Computed values

Compound	Space group	Theory	Remark	Result
intermetallic Zr2Pd3Al	P6_3/mmc	r2SCAN meta-GGA	-	shortest Pd–Al distance 2.57 Å; shortest Zr–Pd distance 2.94 Å
LaAg3	Pmmn	r2SCAN meta-GGA	-	formation energy -0.21 eV/atom
NiIr2Cu	P4mm	r2SCAN meta-GGA	-	B_0 249 GPa
SrPt2B (strontium platinum boride)	P6_222	r2SCAN meta-GGA	metallic, and in good metals electrons carry most of the heat	Pugh ratio (K/G) 2.97; longitudinal wave velocity 3.92 km/s; transverse sound velocity 1.89 km/s; mean sound speed 2.12 km/s; T_D 244 K; κ_min 0.64 W/(m K)
K2CaCl6 (potassium calcium chloride)	C2/m	r²SCAN with spin–orbit coupling	-	valence-band spin splitting 0.00 meV; coefficient α of the SOC-induced valence-band spin splitting 0.00 eV Å; conduction-band spin splitting 0.00 meV; conduction-band spin-splitting constant α 0.00 eV Å
MgCo2Mn4O12	C2	r²SCAN+U+rVV10	elastically unstable	second-order elastic constant C11 355 GPa; second-order elastic constant C12 75.8 GPa; second-order elastic constant C13 29.7 GPa; second-order elastic constant C22 349 GPa; second-order elastic constant C23 18.9 GPa; second-order elastic constant C33 79.9 GPa
Fr2YbAgBr6 (francium ytterbium silver bromide)	Fm-3m	r²SCAN+rVV10	-	formation energy -1.71 eV/atom
intermetallic Ti3Ni2Ir2	C2/m	r2SCAN meta-GGA	-	plasma frequency 2.90 eV; root-mean-square Fermi velocity 2.60 ×10⁵ m/s; ρλ 16.4 ×10⁻¹⁶ Ω m²; minimum plasma frequency 2.78 eV; maximum plasma frequency 3.02 eV; ρλ product along the best axis 15.1 ×10⁻¹⁶ Ω m²
intermetallic YIrIn4Ga	P4/mmm	r2SCAN meta-GGA	-	absorption cross section per unit volume of a small sphere in water from 400 to 700 nm 15 μm²/μm³; absorption cross section per unit volume of a small sphere in water from 700 to 1350 nm 5.1 μm²/μm³
La2Pd3Al4Sn	P-4m2	r2SCAN meta-GGA	-	ρ × λ (worst axis) 40.2 ×10⁻¹⁶ Ω m²
C6H5N5	Cc	r²SCAN+rVV10 shifted to the HSE06 gap	-	real part of the refractive index at 589 nm with the electric field 29° off the a axis 1.53; refractive index at 589 nm for light polarized along b 2.12; n (λ = 589 nm, E at 33° to c) 2.16
YIrCuSi2 (yttrium iridium copper silicide)	I-4m2	r2SCAN meta-GGA	-	spectral extent of optical hyperbolicity 0.00 eV; mean imaginary part of the interband dielectric function from 800 to 2500 nm 37